First-principles data

crystal; symmetry; system; theory; result
ZrPt7Si2; I4/mmm; (100) surface, 7.9 Å film; optB88-vdW; density of states within about 0.2 eV of the Fermi energy 0.447 states/eV per atom
rhombohedral Ir3Co4(11-20) surface; R3m; 6.6-Å-thick slab; r2SCAN meta-GGA; "density of states within about 0.2 eV of the Fermi energy 0.926 states/eV per atom; spin polarization near E_F -39.17 %; highest spin magnetic moment among all atomic sites 2.186 μ_B"